* tetragonal Al3PdCo2 [P4/mmm]: SevenNet-l3i5 (machine-learned potential) elastic constant C44 67.64 GPa, Poisson's ratio (Hill average) 0.359, longitudinal speed of sound in a polycrystal 6.301 km/s, transverse speed of sound in a polycrystal 2.951 km/s, elastic Debye temperature 424.9 K
* orthorhombic AlCo3Mn2 [Cmmm], (010) face, d_slab = 17.8 Å: DFT-HSE06 net magnetic moment 1.8 μB per atom
* La2Pt4Ga3Si [C222]: BLYP density of states within about 0.4 eV of the Fermi level 0.534 states/eV per atom
* tetragonal ZnRh2Mg2 [P4/mbm]: DFT-PBEsol density of states within about 0.4 eV of the Fermi level 0.559 states/eV per atom
* tetragonal AgRhCa2N [P4/mmm], Ag_Rh× defect, relative to the pure elements, supercell of 30 atoms: PET-OMAD-S (machine-learned potential) formation energy 1.7 eV
* Hf4VGa3 [I4/mcm]: DFT-HSE06 density of states within about 0.4 eV of the Fermi level 0.713 states/eV per atom
* monoclinic GaAl7Co6 [Pm]: DFT-HSE06 (remark: doubtful: it includes the strain energy of another functional's geometry) formation energy -0.3 eV per atom
* Fe3Pt2, (001) film, about 9 Å thick ({100} on the underlying cubic axes): DFT (LDA) work function 4.9 eV
* trigonal Zn5Mg3S5Se3 [P3m1], Zn_Mg× defect (site 3 of 3), 48 atoms/cell: DFT-r2SCAN mean outward shift of the defect site's first shell of neighbours -0.081 Å, largest shift of a host atom 0.083 Å
* orthorhombic CdCa2As2 [Cmc21], (010) face, d_slab = 16.2 Å: SevenNet-l3i5 (machine-learned potential) surface energy 0.7 J/m²
* tetragonal KHBr2 [I4/mcm], (100) face, d_slab = 7.3 Å: SCAN ionization potential 7.2 eV
* monoclinic MgCaF4 [C2/c]: r²SCAN+D4 volume 12 Å³ per atom
* ZrPt6Cu [P4/mmm], neutral Cu-on-Pt antisite (next to 4 Cu and 8 Pt), 32-atom cell, from the pure elements: DFT-PBEsol formation energy 0.1 eV
* trigonal GaCu2Ni3 [P-3m1]: PET-OMat-S (machine-learned potential) lowest optical phonon at the zone centre (negative if imaginary) 110.3 cm⁻¹
* monoclinic AgNaRaSiS4 [C2]: DFT-r2SCAN median energy of the optical transitions 6.873 eV, energy of mixing from RaAg2SiS4 and RaNa2SiS4 in the I222 structure -3.771 meV/atom
* trigonal WTaN2 [P3m1], (11-20) face, d_slab = 7.5 Å: HSE03 electron affinity 3.7 eV